CsBaRhH6 in F-43m; r2SCAN meta-GGA; r2SCAN band gap without spin-orbit coupling 3.07 eV